compound, symmetry, system, theory, remark, result
WVO4, Pbcn, "(010) slab, 11.0 Å thick layer", WC, not the ground state, net magnetic moment 0.4 μB per atom
ilmenite cadmium metastannate, -, "substitutional Cr on the Sn site, substituted fraction x = 1/8", TM, -, net spin moment of the cell 2 μB; largest spin moment on one atom 1.888 μB
SrAg2SiTe4, I222, -, r2SCAN, -, lattice constant a 7.520 Å; lattice constant b 7.748 Å; lattice constant c 8.515 Å
TiCu2, P6/mmm, "Mg substituting for Ti, 1 in 9", HSE06, -, density of states within about 0.4 eV of the Fermi level 0.494 states/eV per atom
BaPdAgSb2, P4/nmm, "neutral missing Ba atom, supercell of 30 atoms", r2SCAN, -, mean outward shift of the defect site's first shell of neighbours -0.035 Å; largest shift of a host atom 0.088 Å
Ti2Mo2Rh, I4/mmm, "Mn substituting for Mo, 1 in 10", HSE12s, -, density of states within about 0.4 eV of the Fermi level 0.376 states/eV per atom
Ba2Cu2CoO2SeS, Cmmm, -, HSE06, "doubtful: the cells may be in different spin or electronic states, so their differences needn't come from the stated change", calculated band gap 1.1 eV
SrAgCu2Sb2, P-3m1, "(10-10) slab, 11.4 Å thick layer", SOGGA, -, density of states within about 0.2 eV of the Fermi level 0.456 states/eV per atom
Pd8InGa2, Immm, -, PET-OMAD-S (machine-learned potential), -, volume 15 Å³ per atom
BaZnGa, P63/mmc, "(11-20) slab, 6.5 Å thick layer", rev-vdW-DF2, -, calculated band gap 0.0 eV
Ge2Sb2SeTe4, Cm, "Cd substituting for Sb (next to 2 Se and 4 Te), 1 in 8", HSE06, doubtful: it includes the strain energy of another functional's geometry, substitution energy -0.6 eV
K2TlBr3, Immm, -, LAK, doubtful: it includes the strain energy of another functional's geometry, formation energy -1.8 eV per atom